Calculated properties

Within r2SCAN on r2SCAN+rVV10 geometries, the reaction Si-O + HF → Si-F + H-O of one molecule with one Si-O bond in a-Si2N2O (for one representative 1.61 Å Si–O bond, attacked Si coordinated by 3 O and 1 N, leaving O by 2 Si, Si–O–Si angle 122°) (remark: not checked against measurements; a learned potential made the glass) is found to have an energy of the molecule beside the bond before it reacts (relative to the free gas and the empty glass) of -0.22 eV. A hydroxyl's O at interstitial H (charge +1) in non-crystalline In-Zn oxide of metal composition In:Zn = 5:1 was studied in r2SCAN ΔSCF (remark: a learned potential made the glass; without the cell's charged background, about 0.2 eV higher per unit of positive charge), where its core-level O 1s binding-energy shift (relative to its element's mean in the defect-free film, mean over 8 sites) equals 1.68 eV, its core-level O 1s binding-energy shift (relative to its element's mean in the defect-free film, lowest of 8 sites) equals 1.20 eV and its core-level O 1s binding-energy shift (relative to its element's mean in the defect-free film, highest of 8 sites) equals 2.24 eV. The reaction Si-O + H2O → Si-OH + H-O of one molecule with one Si-O bond in fluorosilicate glass (SiOF) with 7% F (modelled as Si36F8O68) (at one 1.63 Å bond picked as typical, with the attacked Si bonded to 4 O, and the leaving O to 2 Si at an angle of 130° to the bond, in the product) was studied in r2SCAN+rVV10 (remark: the glass is a bond-switching model), where its Bader charge of the attacked Si equals 3.26 e, its Bader charge of the leaving O equals -1.46 e, its Bader charge of the molecule's O equals -1.48 e and its Bader charge of the transferred H equals 0.65 e. Within transition-state theory on r2SCAN+rVV10, tricarbonyl(trimethylenemethane)ruthenium adsorbed on a full inhibitor layer of bis(dimethylamino)dimethylsilane (bound by SiMe2(NMe2)2 → SiC4H12N* + C2H6N*; 1.1 per nm²), less one molecule per cell, on clean (100) surface of TiN (1.78 nm² supercell, gas pressure 10 Pa) (remark: not checked against measurements; its electronic state is in doubt; the adsorbed precursor has a lower state, perhaps behind a barrier; with estimated vibrations) is found to have a log10 of the equilibrium fractional coverage by the intact molecule, ignoring reactions (250 °C) of -6.3.